First-principles data

## NaAlPoTe [Ima2]
DFT (LDA) results
remark: doubtful
ε∞ (isotropic average): 8.673
long-wavelength index of refraction (isotropic average): 2.945

## Hg2Mg3ZnS6 [Cm, No. 8]
DFT-PBEsol results
aggregate shear-wave velocity VS: 2.010 km/s
θD^el: 237.6 K
hole effective mass mh* harmonically averaged over directions: 0.363 m_0

## InWN3 [P21/m, No. 11]
DFT-r2SCAN results
remark: doubtful: the cell may not be fully relaxed
hole effective mass mh* harmonically averaged over directions: 1.511 m_0
isotropic shear modulus μ (Hill approximation): 31.81 GPa
VRH-averaged elastic modulus E: 85.15 GPa
highest phonon frequency at q = 0 for the cell used in the calculation: 948.5 cm-1

## Cu2GaAsSe4 [I-42m, No. 121]
r2SCAN+rVV10 results
enthalpy of formation: -0.25 eV atom⁻¹